Calculated properties

amorphous HfO2 with 6.7 OH/nm², reaction [C4H9S]* + LaCp3 → C5H5* + [C4H9S]La(C5H5)2* (LaCp3 = tris(cyclopentadienyl)lanthanum) at a full inhibitor layer of butanethiol (bound by BuSH + OH* → C4H9S* + H2O; 3.3 per nm²), A = 1.19 nm² per cell by r²SCAN+rVV10 (remark: not checked against measurements; one patch of a glass that a learned potential made) → reaction energy (from the separated reactants to the separated products) 1.70 eV